* alpha-Al2O3 (R-3c), Zn on Al's site next to interstitial H, net spin 2 μB at charge +2 and 1 μB at charge +1: DD-r2SCAN (remark: it has rearranged away from the named sites) mass-weighted lattice relaxation ΔQ between the +2 and +1 charge states 6.31 amu^½ Å, largest atomic displacement between the +2 and +1 charge states 0.74 angstrom